Calculated properties

Calculations on hexagonal Cr47C48Se [P-62m] (treated as non-magnetic) with r2SCAN yield a density of 6.50 g/cm³, a cohesive energy of 5.38 eV/atom and a states at Fermi level of 0.289 per eV per atom. With r2SCAN, we obtain for rhombohedral Ni3Si4 [R-3m] a density of 5.36 g/cm³, an energy above competing phases of 48 meV/atom, a cohesive energy of 5.04 eV/atom and a states at Fermi level of 0.30 per eV per atom. With r2SCAN+rVV10, we obtain for Er2MgSe4 spinel a density of 5.92 g/cm³ and an energy above competing phases of 4 meV/atom. Calculations on hexagonal CaZnSi [P63/mmc] with r2SCAN yield a density of 3.51 g/cm³, an energy above competing phases of -55 meV/atom, a cohesive energy of 3.27 eV/atom and a states at Fermi level of 0.14 per eV per atom.